gaseous NbF2Cl2 (name: dichlorodifluoroniobium) was studied in binary-encounter-Bethe (BEB) theory on G0W0 levels//ωB97X-D3(BJ) (remark: not checked against measurements), where its peak total electron-impact ionization cross section equals 13.2 Å² and its electron energy at the peak of the ionization cross section equals 82 eV.